| Crystal | Symmetry | Case | Theory | Mean atomic volume [Å³ per atom] |
|---|---|---|---|---|
| CSi5 | P-6m2 | - | DFT (PBEsol) | 16.5 |
| N₂NbZr | No. 123 | -2.4% biaxial strain in the (110) plane | SevenNet-l3i5 (machine-learned potential) | 11.2 |